{"compound": "(001)-oriented WMo surface", "space_group": "Imma", "system": "film 4.4 angstroms in thickness", "method": "DFT (LDA)", "D(E) averaged from about 0.2 eV below to about 0.2 eV above EF [states/eV per atom]": 0.878}
{"compound": "Ga2AlSb3", "space_group": "P3m1", "system": "neutral Ga-on-Sb antisite (site 1 of 6), 36-atom cell", "method": "DFT (PBEsol)", "remark": "doubtful: the moment doesn't fit the electron count, so bands are partly filled on this k-mesh", "calculated energy of the lowest unoccupied state relative to the highest occupied state [eV]": 0.000}
{"compound": "ScSbSe2Te", "space_group": "R3m", "system": "sheet, 1 layer", "method": "DFT (r2SCAN)", "calculated band gap Eg [eV]": 0.82}
{"compound": "TiSiC2", "space_group": "P63mc", "method": "DFT (PBEsol)", "calculated lowest direct band-gap energy E_dir [eV]": 0.989}
{"compound": "beta-trisilicon tetranitride", "system": "neutral missing N atom (V_N) (site 2 of 2), 28 atoms/cell", "method": "DFT (PBE)", "total magnetic moment per cell [Bohr magnetons]": 0.999, "max. atomic spin moment ms [Bohr magnetons]": 0.103}
{"compound": "(11-20)-oriented Sn2Si3C4Ge surface", "space_group": "P3m1", "system": "film 3.4 angstroms in thickness", "method": "revPBE", "IP [eV]": 4.48}
{"compound": "(001)-oriented cotunnite-type thorium disulphide surface", "system": "film 8.6 angstroms in thickness", "method": "PBE0", "CBM depth below vacuum [eV]": 3.12}
{"compound": "(010)-oriented TaTiO4 surface", "space_group": "Cmmm", "system": "film 6.8 angstroms in thickness", "method": "vdW-DF-C09", "remark": "doubtful", "D(E) averaged from about 0.2 eV below to about 0.2 eV above EF [states/eV per atom]": 0.372, "spin polarisation in the vicinity of the Fermi level [%]": 61.68}
{"compound": "TiGaCl6", "space_group": "R3", "method": "DFT (PBEsol)", "calculated band gap Eg [eV]": 0.30}
{"compound": "indium monophosphide", "system": "(110) thin film, t ≈ 8 Å, outermost P atoms replaced with N", "method": "DFT (PBEsol)", "calculated lowest direct band-gap energy E_dir [eV]": 0.324}
{"compound": "Ga4AlSb5", "space_group": "Imm2", "method": "DFT (PBE)", "lowest q = 0 optical phonon frequency ν_opt (minus sign if imaginary) [cm^-1]": 46.62}
{"compound": "rutile-type zirconium(IV) oxide", "space_group": "P42/mnm", "system": "neutral O interstitial (O_i), 24 atoms/cell", "method": "HSE06@PBE", "calculated largest eigenvalue gap in the neighborhood of the Fermi level [eV]": 5.677, "calculated energy of the lowest unoccupied state relative to the highest occupied state [eV]": 5.677, "expt.": "undoped ZrO2 (phase not stated): band gap 5.8 eV (indirect)"}
{"compound": "(10-10)-oriented NiCuSb2 surface", "space_group": "P-3m1", "system": "film 3.5 angstroms in thickness", "method": "DFT (PBEsol)", "D(E) averaged from about 0.2 eV below to about 0.2 eV above EF [states/eV per atom]": 0.472}
{"compound": "(0001)-oriented Ir2ZnSi2 surface", "space_group": "P-3m1", "system": "film 16.5 angstroms in thickness", "method": "DFT (PBEsol)", "remark": "doubtful: it includes the strain energy of another functional's geometry", "γ_surf [J/m²]": 1.47}
{"compound": "MgGaAlSe4", "space_group": "I-4", "system": "neutral Ga on the Al site (Ga_Al), 35-atom simulation cell, with respect to the elemental phases", "method": "DFT (PBEsol)", "defect formation energy [eV]": 0.65}
{"compound": "WGeSi", "space_group": "Fmm2", "system": "neutral Si on the Ge site (Si_Ge) (next to 1 Ge, 4 Si and 5 W), 27-atom simulation cell, with respect to the elemental phases", "method": "PET-OMat-S (machine-learned potential)", "defect formation energy [eV]": -0.64}
{"compound": "LiCuInGaO4", "space_group": "P3m1", "method": "DFT (r2SCAN)", "conduction-band effective mass [m_0]": 0.35}
{"compound": "zinc-blende SiGe", "method": "TPSS", "volume per atom [Å³ per atom]": 21.9}
{"compound": "Mo3S4Te2", "system": "neutral missing Mo atom (V_Mo) (next to 3 S and 3 Te) in a sheet, 27 atoms/cell", "method": "hybrid DFT (HSE06)", "remark": "doubtful", "IP [eV]": 4.67}
{"compound": "hafnium(IV) oxide", "space_group": "P42/nmc", "system": "Sn on the Hf site (Sn_Hf), (001)-oriented, in-plane biaxial strain of +0.75%, 1 of 8 sites doped", "method": "MACE-MPA-0 (machine-learned potential)", "energy of substitution [eV]": 6.23}
{"compound": "Mg5Zn2Se7", "space_group": "Immm", "method": "DFT (PBEsol)", "volume per atom [Å³ per atom]": 19.7}
{"compound": "(001)-oriented PtPd2 surface", "space_group": "I4/mmm", "system": "film 5.9 angstroms in thickness", "method": "DFT (PBEsol)", "D(E) averaged from about 0.2 eV below to about 0.2 eV above EF [states/eV per atom]": 2.267}
{"compound": "HfSeTe", "space_group": "P3m1", "system": "atomically thin sheet, number of layers: 1", "method": "rev-vdW-DF2", "cleaving energy [J/m²]": 0.36}
{"compound": "Au3Mg2", "space_group": "P-3m1", "system": "(0001) surface, 16.8 Å film", "method": "DFT (r2SCAN)", "remark": "doubtful: it includes the strain energy of another functional's geometry", "γ_surf [J/m²]": 0.80}
{"compound": "SiAl7", "space_group": "P4/mmm", "system": "Sn on the Si site (Sn_Si), 1 of 8 replaced", "method": "DFT (PBEsol)", "D(E) averaged from about 0.4 eV below to about 0.4 eV above EF [states/eV per atom]": 0.417}
{"compound": "TaVO5", "space_group": "Pnma", "system": "Sn on the Ta site (Sn_Ta), 1 of 4 replaced", "method": "WC", "remark": "doubtful: the moment doesn't fit the electron count, so bands are partly filled on this k-mesh", "total magnetic moment per cell [Bohr magnetons]": 0.625, "max. atomic spin moment ms [Bohr magnetons]": 0.197}
{"compound": "GeO2", "system": "(001) film, about 9 Å thick", "method": "DFT (PBEsol)", "IP [eV]": 8.10}
{"compound": "InN", "system": "(110) film, about 11 Å thick, with B for the outermost In", "method": "DFT (PBE)", "IP [eV]": 5.97}
{"compound": "(100)-oriented Ru2CSi surface", "space_group": "P21", "system": "film 13.2 angstroms in thickness", "method": "DFT (PBE)", "remark": "doubtful: it includes the strain energy of another functional's geometry", "γ_surf [J/m²]": 1.94}
{"compound": "(11-20)-oriented MgZnSe2 surface", "space_group": "P3m1", "system": "film 4.1 angstroms in thickness", "method": "DFT (LDA)", "IP [eV]": 6.48}
{"compound": "(11-20)-oriented Ge3C surface", "space_group": "P-6m2", "system": "film 3.6 angstroms in thickness", "method": "DFT (PBEsol)", "γ_surf [J/m²]": 0.31}
{"compound": "trigonal trimagnesium diarsenide", "system": "Te on the As site (Te_As), 1 of 12 replaced", "method": "DFT (PBE)", "calculated largest eigenvalue gap in the neighborhood of the Fermi level [eV]": 0.936, "calculated energy of the lowest unoccupied state relative to the highest occupied state [eV]": 0.000, "expt.": "undoped Mg3As2 (cubic, Ia-3): band gap 2.6 eV"}